Simulation summary

| compound | symmetry | case | theory | remark | result | experiment |
|---|---|---|---|---|---|---|
| trigonal ordered W0.5Mo0.5S0.75Te1.25 | P3m1 | point defect Nb_W (next to 6 Te), 25% Nb doping | r2SCAN+rVV10 | - | length of lattice vector a 3.398 angstrom; length of lattice vector c 27.21 angstrom; mean dopant–neighbour distance over the 6 closest atoms 2.787 angstrom; relative change in volume per atom 0.596 % | - |
| hexagonal InGaO3 | P63/mmc | point defect P_In, 1 of 8 replaced | DD-r2SCANH | doubtful | theoretical largest gap near EF 2.542 eV | undoped InGaO3 (β-Ga2O3 type, C2/m): band gap = 3.3 eV (approximate) |
| monoclinic Mn4SnO8 | C2/m | point defect S_O (site 2 of 3), 1 of 16 replaced | optB88-vdW+U | not the ground state | net μ_spin per cell 32 Bohr magnetons; max. atomic spin moment ms 3.916 Bohr magnetons | - |
| MnCoSe2 | P-4m2 | sheet, 1 layer | rVV10 | doubtful | average DOS within approximately ±0.2 eV of the Fermi level 0.888 states/eV per atom; spin polarization ratio near the Fermi energy -15.55 %; max. atomic spin moment ms 2.471 Bohr magnetons | - |